Simulation summary

[BEEF-vdW] La2Zn6Ge3 (P-62m), substitutional indium impurity at the zinc site (In_Zn) (7-fold site), sublattice concentration 1/18 (remark: doubtful: it includes the strain energy of another functional's geometry): substitution energy = 0.7 eV
[DFT-r2SCAN] PtNi3CuAl3 (P4mm), substitutional silver impurity at the platinum site (Ag_Pt), sublattice concentration 1/4: substitution energy = 1.4 eV
[r²SCAN+D3(BJ)-ATM] Ba2SrCl6 (P-62m), substitutional sulfur impurity at the chlorine site (S_Cl) (12-fold site), sublattice concentration 1/36 (remark: doubtful: it includes the strain energy of another functional's geometry): substitution energy = 3.3 eV
[r²SCAN-L] ordered Hf0.5Zr0.375Ti0.125 (Pmn21), substitutional niobium impurity at the zirconium site (Nb_Zr) (site 1 of 2), sublattice concentration 1/12 (remark: doubtful: it includes the strain energy of another functional's geometry): substitution energy = 0.5 eV